Simulation summary

When Mg2BN2Br (space group C2/c) is calculated with HSE06 hybrid DFT, the E_f is -1.17 eV per atom. We ran r2SCAN meta-GGA on Br6 Cs1 Ge1 Sb1 (space group P312, trigonal) and found that its E_f is -1.07 eV per atom. We ran SCAN+rVV10 on Al3In3P2As3Sb (space group Pmm2) and found that its E_f is -0.39 eV per atom. We ran DFT (PBEsol) on As1 Cu1 In4 Li1 P1 S4 (space group Pmn2₁, orthorhombic) and found that its E_f is -0.52 eV per atom. We ran DFT (PBEsol) on Cd1 Te6 Zn5 (space group Cm, monoclinic) and found that its E_f is -0.38 eV per atom. When As1 Cs2 Na1 (space group P6₃/mmc, hexagonal) is calculated with r2SCAN+D3(BJ) (remark: doubtful: it includes the strain energy of another functional's geometry), the E_f is -0.48 eV per atom. We ran r2SCAN meta-GGA on Ga3AlP2Sb2 (space group Pmm2) and found that its E_f is -0.33 eV per atom. We ran DFT-LDA on As2 Cd1 Ge1 Rb1 (space group P1̄, triclinic) (remark: doubtful: it includes the strain energy of another functional's geometry) and found that its E_f is -0.29 eV per atom. We ran PBEsol+D3 on Se5 Te3 Zn8 (space group Cm, monoclinic) (remark: doubtful: it includes the strain energy of another functional's geometry) and found that its E_f is -0.40 eV per atom. When As1 Fe2 Pt2 Sb3 Zr4 (space group C2, monoclinic) is calculated with MS0 (remark: doubtful: it includes the strain energy of another functional's geometry), the E_f is -0.89 eV per atom. When orthorhombic lanthanum scandate is calculated with MACE-MPA-0 (machine-learned potential), the E_f is -3.69 eV per atom. When Pb4S3Te (space group Fmmm) is calculated with PET-OMat-S (machine-learned potential), the E_f is -0.48 eV per atom. When Li2PtF6 (space group P42/mnm) is calculated with PET-MAD-S 1.6 (machine-learned potential), the E_f is -2.37 eV per atom. We ran HSE06 hybrid DFT on Ge1 Si5 Ta1 Ti2 (space group P1, triclinic) and found that its E_f is -0.54 eV per atom. When As1 Bi1 Rb6 S8 (space group P4̄3m, cubic) is calculated with HSE06 hybrid DFT, the E_f is -0.88 eV per atom. We ran r2SCAN meta-GGA on Ni5 S8 (space group C2/m, monoclinic) and found that its E_f is -0.37 eV per atom. We ran r2SCAN+D3(BJ) on Y4InS3 (space group I4/mmm) and found that its E_f is -1.90 eV per atom. When Cs4 Hg4 K3 Rb1 Te4 (space group P222, orthorhombic) is calculated with DFT (PBEsol), the E_f is -0.73 eV per atom. When Ge2 La1 Mg1 Pd2 (space group P3̄m1, trigonal) is calculated with r2SCAN+SOC, the E_f is -0.82 eV per atom. When Zn4P2Sb3As3 (space group P1) is calculated with PET-OMAD-S (machine-learned potential), the E_f is 0.01 eV per atom. We ran vdW-DF2 on an atomically thin sheet of Pt1 Se6 Sn2 (space group P3̄1m, trigonal) (1L nanosheet) (remark: doubtful: it includes the strain energy of another functional's geometry) and found that its E_f is -0.15 eV per atom. We ran HSE06 hybrid DFT on Ni2 Pd1 Ti3 (space group P4/mmm, tetragonal) (remark: doubtful: it includes the strain energy of another functional's geometry) and found that its E_f is -0.35 eV per atom. When Pd1 Pt1 Se1 Te3 (space group P3m1, trigonal) is calculated with MS-B86bl (remark: doubtful: it includes the strain energy of another functional's geometry), the E_f is -0.38 eV per atom. When V3 W5 (space group Im3̄m, cubic) is calculated with MS2 (remark: doubtful: it includes the strain energy of another functional's geometry), the E_f is -0.10 eV per atom.